Simulation summary

BaIn2O4 (#11) (+1.6% biaxial strain parallel to (100), zero out-of-plane strain) was studied in PBEsol (remark: doubtful), where its harmonic average of the effective mass of holes over crystal directions equals 1.748 m_0.